Task: estimate the LDA+U result for O8TaTi2V in Imm2.
Answer: net magnetization 0.2 μ_B/atom